[r2SCAN meta-GGA] amorphous InGaZnO4 of low density (4.75 g/cm³), In atom (bonded to 5 O and 1 H; to 6 O without the defect; 2.28 Å from the defect) at an O vacancy holding one H (charge +1; as H on metal; the missing O was bonded to 2 In and 1 Ga; nearest metals Ga at 1.8 Å, In at 2.3 Å, In at 2.4 Å, Ga at 3.3 Å and Zn at 3.4 Å) (remark: not checked against measurements; a learned potential made the glass; without the cell's charged background, about 0.2 eV higher per unit of positive charge; with the core hole its sign may differ): ΔE_B(In 1s, initial state) with respect to the pristine-film In average = 0.65 eV, In 1s binding energy shift in the initial-state approximation, relative to the same atom without the defect = 0.70 eV